Simulation summary

BiVTe4 (Pmn2_1, #31); PBE+D3(BJ); DOS near EF (about ±0.4 eV): 0.610 states/eV per atom; spin polarization ratio near the Fermi energy: 36.05 %; largest on-site spin moment: 1.238 Bohr magnetons
FeSbAs (Pmn2_1, #31), under biaxial strain of -0.5% in the (001) plane; revPBE; calculated band gap: 0.00 eV
SnSi7C8 (Cm); PET-OMat-S+D3(BJ) (machine-learned potential); shear modulus (VRH average): 163.8 GPa; Hill Young's modulus EH: 386.9 GPa; Hill-averaged Poisson ratio: 0.181; Vickers hardness (empirical model): 24.73 GPa; longitudinal wave velocity of the polycrystalline aggregate: 10.37 km/s; vt (polycrystal): 6.471 km/s
ordered ZnSe0.75Te0.25 (P3m1, #156); PBEsol; electron effective mass m*: 0.09 m0
zinc-blende CdS; r2SCAN; relative total energy (P63mc phase taken as zero): 1.16 meV atom⁻¹
B2 W0.5Mo0.5, uniaxial [111] strain of -4.5%, laterally clamped; PET-OMAD-S (machine-learned potential) (remark: without LO-TO splitting); highest phonon wavenumber at q = 0 (without LO–TO splitting): 223 cm^-1
ScBiMn2O6 (R3, #146); SevenNet-l3i5 (machine-learned potential); atomic volume: 12.2 Å³/atom
ordered SnS1.25Se0.75 (Pm, #6), lattice parameters set to Mo4S5Se3 values; PBE+D3(BJ); DOS near EF (about ±0.4 eV): 0.361 states/eV per atom